Computed values

Within r²SCAN, W$_{i}$ in 3C-silicon carbide is found to have a nearest-neighbor W-C distance (charge state +4) of 1.83 Å, a nearest-neighbor W-C distance (charge state +3) of 1.92 Å, a nearest-neighbor W-C distance (charge state +1) of 1.83 Å and a nearest-neighbor W-C distance (charge state 0) of 1.83 Å.

Within HSE, interstitial W in C in Fd-3m is found to have a nearest-neighbor W-C distance (charge state +1) of 1.82 Å, a nearest-neighbor W-C distance (charge state 0) of 1.74 Å and a nearest-neighbor W-C distance (charge state -1) of 1.87 Å.